When Ca on In's site in zinc-blende InP (space group F-43m) (charge -1) is calculated with r²SCAN, the off-center displacement of Ca is 0.00 Å.